Simulation summary

an O vacancy near the interface of amorphous HfO2 on amorphous InGaZnO4, 0.8 Å into the amorphous InGaZnO4 from interface 1, total charge +2, reaction: H in the O vacancy + H on a nearby anion → the vacancy + H2 by r2SCAN (remark: one path at one site in one model; only H's modes are counted; not checked against measurements) -> ZPE(TS) − ZPE(initial state), H isotope -0.159 eV, ZPE correction to the forward barrier (D) -0.113 eV, ZPVE correction to the reverse reaction barrier with H -0.036 eV, zero-point shift of the backward barrier, ²H -0.026 eV, ZPE correction to the reaction energy (H) -0.123 eV, reaction ZPE change, products minus reactants, with D -0.087 eV
hexagonal Al-Ir compound Al₃Ir (P6₃/mmc), aluminum atoms randomly occupying iridium lattice sites, 6.2 defects per 100 lattice sites, i.e. 25% of the Ir sublattice, static lattice, directionally averaged by PBEsol + Kubo-Greenwood (remark: not checked against measurements; over 15% unsure, as the sampled cells differ; the perfect host distorts too; the lattice partly rebuilt itself on relaxing; a cell changed shape, which a film might not allow) -> ρ_res 126 μΩ cm, concentration-normalised residual resistivity of the defects 20 μΩ cm per % of sites
α-Al2O3 (R-3c), C on O's site next to N on O's site, charge +1, spin 1, about C1 symmetry, nucleus: Al with 5 O at 1.86 to 1.99 Å and 1 C at 2.02 Å, 2.02 Å from the atom with the most spin by PBEsol on HSE06 geometries (remark: the ground state is unsure) -> site spin magnetisation (Voronoi-cell integration) 0.076 electrons
adsorbed layer of Br atoms on Si-terminated NbSi₂(101̄2), 1.53 nm² of surface per periodic cell by rev-vdW-DF2 (remark: not checked against measurements) -> E_f per adsorbate at 0.7 nm⁻² (average, referenced to Br₂(g)) -2.02 eV, E_f per adsorbate at 2.6 nm⁻² (average, referenced to Br₂(g)) -2.03 eV, E_f per adsorbate at 3.9 nm⁻² (average, referenced to Br₂(g)) -2.00 eV, E_f per adsorbate at 5.2 nm⁻² (average, referenced to Br₂(g)) -1.95 eV
clean Mo(110), ordered monolayer of the amine C6H7N (R-NH2 → RNH2*, R = phenyl) by BEEF-vdW on rev-vdW-DF2 geometries (remark: not checked against measurements; a small difference, which magnifies errors) -> incremental reaction energy per added molecule (3.58 → 4.09 nm⁻², negative if exothermic) -0.8 eV, incremental reaction energy per added molecule (4.09 → 4.77 nm⁻², negative if exothermic) -1.3 eV
asymmetric 48.2° grain boundary (5 -7 1)/(-1 -1 1) (Σ15) in fcc Ir by PBEsol (remark: not checked against measurements) -> γGB 1.84 J m⁻²
gas-phase addition pathway from MoO₂I₂ + NH₃ to Mo(NH₂O)(OH)I₂ by ωB97X-D3(BJ) -> q_Hirshfeld(Mo) in the product 0.57 e, q_Hirshfeld(N) in the product -0.10 e
gas-phase dissociative electron attachment e⁻ + Zn(OH)(dmap) → Zn(OH)⁻ + dmap, dmap: 1-dimethylamino-2-propoxo by PBE0-D3(BJ)//ωB97X-D3(BJ) (remark: not checked against measurements) -> thermodynamic threshold energy at 0 K 2.50 eV
CH3OH adsorbed on Sc/Si-terminated ScSi(010) (axes c < a < b) by detailed balance with unit sticking on optB88-vdW//rev-vdW-DF2 (remark: the same calculation in rev-vdW-DF2 missed its lab check on binding energies; the program warned about an electronic state) -> log10 of the desorption rate constant in s⁻¹ at 200 °C 5.9, log10 of the desorption rate constant in s⁻¹ at 300 °C 7.6, log10 of the desorption rate constant in s⁻¹ at 400 °C 8.7
clean Ru(0001), surface Ru atom (bonded to 9 Ru, and to Al and C of the adsorbate; 0.1 Å above the adsorbate-free surface's top heavy atom; one of 2 alike) beside intact adsorbed AlMe2(OiPr), adsorption density 0.99 nm⁻² by r2SCAN on r2SCAN+rVV10 geometries (remark: at best metastable, as a reacted form is lower) -> ground-state QTAIM charge of Ru -0.18 e, Bader charge of Ru with the core hole (hole charge included) -0.40 e
m-phase Hf₀.₅Zr₀.₅O₂ (P21/c), uncompensated V_O site fraction 1.56%, in-plane cell vectors of the polar phase's (111) plane scaled by 0% biaxial strain, own orientation of lowest energy, one special quasi-random Hf₁₆Zr₁₆O₆₃ cell by r2SCAN (remark: not checked against measurements; the monoclinic phase is strongly distorted) -> pseudocubic short-axis length 5.082 Å, intermediate edge length of the pseudocubic cell 5.193 Å, largest pseudocubic lattice parameter 5.414 Å
rutile TiO₂ supercell (8 formula units) with 1 Ce substituting for Ti, stress-free, space group Cm, the ideal rutile cell's axes a ≤ b, single domain at 0 K and fixed strain by PBEsol (remark: the same calculation in r2SCAN+rVV10 missed its lab check; functionals disagree on how polar it is; the cell is polar, so this may be a frozen ferroelectric's response; undoped rutile TiO2 comes out much too soft) -> average static permittivity ⟨εs⟩ 89.6, static dielectric tensor component εaa 60.7, static dielectric constant along b 60.7, static k value in the c direction 148
a free-standing (100) film of 2 cation layers cut from monoclinic (P21/c) ZrO2, bare by r2SCAN+rVV10 (remark: not checked against measurements) -> mean metal–ligand bond distance ⟨d⟩ in metal layer 1 numbered from the surface and averaged over the two faces 2.076 Å
In dangling bond (back-bonded to two As and one O) near the HfO₂/In-terminated InAs(001) interface, 0.3 Å into the InAs from interface 1, the upper cation-terminated (001) face of InAs against HfO2, total charge +1, reaction: In-H + H in a bond of the channel → bare In + H2 by r2SCAN + harmonic transition-state theory (remark: one path at one site in one model; the bonds that change differ from those named; only H's modes are counted; no tunnelling; not checked against measurements) -> forward-rate isotope ratio, H over D, at T = 125 °C 1.6, forward-rate isotope ratio, H over D, at T = 400 °C 1.5, kr,H/kr,D at 125 °C 2.6, kr,H/kr,D at 400 °C 2.2
SiHCl₃(a) → SiHCl₂(a) + Cl(a) on the Si-terminated (111) face of CoSi₂ by RPBE//rev-vdW-DF2 (remark: not checked against measurements) -> ΔE_rxn (species adsorbed separately) -0.36 eV
YAl3N4 (Cm), Mn on Y's site, an ordered alloy, with the pure elements as reservoirs by r2SCAN with HSE06 band edges (remark: not checked against measurements) -> defect formation enthalpy with the Fermi energy at midgap 1.40 eV, favoured charge state with the Fermi energy at the middle of the band gap 0.00 e
(111) surface of silicon with every outermost atom terminated by a single hydrogen atom, etch step (*Si)3Si• + Br2(g) → (*Si)3SiBr + Br(g) (the dangling bond taking Br from Br2), computational cell spanning 1.15 nm² in the surface plane by r2SCAN+rVV10 (remark: not checked against measurements; without the halogen atom's spin-orbit coupling) -> E_rxn (non-interacting products minus non-interacting reactants) -1.51 eV, relative energy of the adsorbed product state (separated reactants = 0) -1.97 eV
H-covered 4H-SiC(11-20), reaction H* + H* → H2(g) (recombinative desorption) at two bonded surface atoms (Si-H and C-H), 1.07 nm² cell by ωB97M-V//r2SCAN+rVV10 (remark: r2SCAN+rVV10 missed its lab check on barriers) -> energy barrier 3.70 eV, barrier for the back reaction of the adsorbed products 0.65 eV
the reaction CH3C(CH2)(CH3)N* → CH3C(CH2)CH3* + N* on Al-terminated Al3Ta(110) by rev-vdW-DF2 (remark: this method missed its lab check) -> energy barrier for the surface reaction from the adsorbed initial state 0.74 eV
hydroxylated hexagonal La2O3(0001), with 10.0 OH per nm², surface O atom (bonded to H and 3 La; 0.2 Å below the adsorbate-free surface's top heavy atom) beside the adsorbed product of the step O-H* + MoO2Cl2 → O-MoO2Cl* + HCl, coverage 0.83 per nm² by HSE06 ΔSCF on r2SCAN+rVV10 geometries (remark: its lab check passed, but had no case like this; one of several forms of this termination; the surface is metastable, as it has a lower form; the substrate's O line converged slowly; the product may have lower forms; a little less sure, as it converged slowly) -> O 1s BE shift from the substrate signal 2.27 eV
amorphous In-Ga-Zn oxide (In:Ga:Zn = 10:1:1), O atom (bonded to 3 In and 1 Zn; 3.96 Å from the defect) at interstitial H (charge +1; as a hydroxyl; nearest metals In at 2.5 Å, In at 2.6 Å, In at 2.6 Å, In at 2.9 Å and In at 3.1 Å) by HSE06 on r2SCAN geometries (remark: such values missed their lab check; a learned potential made the glass) -> C_Q(¹⁷O) -1.35 MHz
pseudomorphic Fe film on fcc Co(110) by RPBE (remark: the same calculation in r2SCAN+rVV10 missed its lab check on wetting) -> per-atom energy of deposited monolayer 1 relative to the unstrained bulk metal (negative if the film wets the substrate) -0.03 eV, film growth energy per atom for monolayer 2, referenced to the relaxed bulk metal 0.15 eV, film growth energy per atom for monolayer 3, referenced to the relaxed bulk metal 0.06 eV, Δγ = (EML/sub − E_sub − N E_bulk)/A -0.06 J m⁻², cohesive energy per atom of the first monolayer on the substrate, including film–substrate bonding, vs. free atoms (positive = bound) 4.30 eV, subsurface burial energy of the first monolayer, per atom (negative if burial is favored) 0.09 eV
Y-doped wurtzite Al₀.₆₇Sc₀.₃₃N with Y on 8.33% of cation sites, (0001) film, 0% biaxial strain, Al₂₈Sc₁₆Y₄N₄₈ SQS cell, homogeneous polarization switching via the h-BN-like structure by r2SCAN+rVV10 (remark: not checked against measurements) -> ΔEsw (switching barrier) 223.3 meV per formula unit, relative energy of the reversed state (initial state = 0, dopants not redistributed) 4.4 meV per formula unit
second transition state in the aqueous oxidation of the Si-Si bond of SiH2(OH)-Si(SiH3)(GeH3)2 (a cluster model of SiGe) by H2O2, 3 further explicit waters, etchant at 1 mol/L, multistep oxidation; at this point: 2 H transfers by B3LYP-D4/C-PCM -> length of the Si–Si bond to the leaving group 2.396 Å, imaginary frequency magnitude 485 cm⁻¹
reaction iPr-dad* → 2 CH3CH(CH3)NCH* on Al/Ni-terminated NiAl(110), iPr-dad: 1,4-diisopropyl-1,4-diazabutadiene by rev-vdW-DF2 (remark: not checked against measurements) -> ΔE_rxn (species adsorbed separately) 0.06 eV
TiN(001)/m-HfO₂(010)/TiN(001) (+3.7 O/nm²), Ti atom (bonded to 4 N at 1.96 to 2.12 Å and 1 O at 2.09 Å; 3.2 Å from the defect's centre; in the electrode's outer plane) at Al on N's site (2.4 Å into the monoclinic HfO2(010) from the electrode's outer plane) in a stack by r2SCAN ΔSCF (remark: atoms' shifts narrowly missed their lab check; one small model of the interface; includes a wider rearrangement of the stack; atoms move off their sites) -> Ti 2p BE shift vs. the same atom without the defect -0.62 eV
an O vacancy in amorphous In-Zn oxide (In:Zn = 2:1), 168-atom sample no. 4 by HSE06 (relaxed in HSE06) + transition-state theory with r2SCAN prefactors (remark: a learned potential made the glass; not checked against measurements) -> diffusion activation energy of the defect (charge state +2, 100–400 °C) 1.16 eV, log10 of the diffusion prefactor in cm²/s (charge +2, 100 to 400 °C) -0.9
α-cristobalite SiO₂(101) slab bearing 4.9 single silanols (≡Si-OH) per square nanometer of surface, band of the torsion of OH bonded to Si (the higher in wavenumber of 2 such; one mode per cell) at the reacting site after the step O-Hf(C5H5)(NMe2)2* → O-HfH(C5H5)(NMe2)* + MeN=CH2 (earlier: HfCp(NMe2)3 binds at O-H and loses NMe2 as HNMe2), cell covering 1.6 square nanometres by PBEsol (remark: such values missed their lab check in r2SCAN+rVV10; the product may have lower forms; less sure, as it couples to atoms that were held) -> wave number (harmonic) 583 cm⁻¹
gas-phase dissociative electron attachment e⁻ + GaCl2(OPh) → GaCl(OPh) + Cl⁻ by PBE0-D3(BJ)//ωB97X-D3(BJ) (remark: not checked against measurements) -> thermodynamic threshold energy at 0 K 0.56 eV
bixbyite indium(III) oxide (Ia3̄), Sn_In defect, In(S₆) site, q = +1 by HSE06 -> Sn–O interatomic distance (6 closest O neighbours) 2.09 Å, harmonic tin–oxygen stretch constant for the 6 closest oxygen atoms 6.3 eV/Å²
one CH4 molecule on free-standing monolayer h-BN with a four-atom hole (one N and its three neighbours) whose 6 rim atoms are replaced by O by rev-vdW-DF2 on r2SCAN+rVV10 geometries (remark: r2SCAN+rVV10 missed its lab check on the few such cases measured; partly strain, at r2SCAN+rVV10's lattice constant) -> energy at the top of the permeation barrier, measured from the gas-phase level 1.92 eV, activation energy for permeation from the physisorbed state 2.06 eV
clean W(110), tricarbonyl(trimethylenemethane)ruthenium adsorbed on a full inhibitor layer of aniline (bound by aniline → C6H6N* + ½ H2; 2.0 per nm²), less one molecule per cell,, surface cell area 1.48 nm², p = 10 Pa by transition-state theory on optB88-vdW//r2SCAN+rVV10 (remark: not checked against measurements; the adsorbed molecule has taken so much charge that it has all but reacted; with estimated vibrations) -> log10 of the fractional coverage of physisorbed or chemisorbed intact molecules in equilibrium with the gas at 250 °C, not counting reactions 0.0